{"compound": "YScCTe", "space_group": "P6₃mc", "method": "DFT (r2SCAN)", "cell parameter a [Å]": 3.733, "c-axis lattice parameter [Å]": 13.53, "density ρ [g/cm^3]": 5.565, "average nearest-neighbor distance ⟨dNN⟩ [Å]": 2.599, "shortest interatomic contact [Å]": 2.463}
{"compound": "chalcopyrite copper indium diselenide", "space_group": "I4̄2d", "system": "arsenic replacing indium (As_In), 25% As-doped", "method": "PBEsol+U", "calculated max. energy gap near EF [eV]": 0.239, "calculated energy separation between the highest filled and lowest empty states [eV]": 0.239, "measured": "undoped CuInSe2 (chalcopyrite, I-42d): band gap 1.0 eV (298 K)"}
{"compound": "Nb₂TiSiC₄", "space_group": "P3m1", "system": "tantalum replacing niobium (Ta_Nb) (site 2 of 2), 1/8 substitution", "method": "DFT (r2SCAN)", "near-Fermi-level density of states (DOS, window half-width ≈ 0.4 eV) [states/eV per atom]": 0.406}
{"compound": "graphite (C)", "space_group": "P63/mmc", "method": "r2SCAN+rVV10", "cell parameter a [Å]": 2.455, "c-axis lattice parameter [Å]": 6.674, "measured": "a = 2.46, c = 6.73 Å (graphite)"}